Calculated properties

Crystal & System & Method & Remark & Infrared intensity (per cell, field normal to the surface) [km/mol] \\
\hline
Si(100)-(2×1), with one NH2 and one H on each dimer, and every NH2 on the same side of the row & band of the scissor of NH2 bonded to Si (4 modes per cell), 1.2 nm² cell & PBEsol & not checked against measurements & 42 \\
α-cristobalite SiO2(101) with 4.9 single silanols per nm² & band of the Si-O stretch of OH bonded to Si (mixed with the motion of the slab's own bonds; bend of OH bonded to Si; the higher in wavenumber of 2 such; one mode per cell), 1.6 nm² cell & HSE06-D3(BJ) & not checked against measurements & 240 \\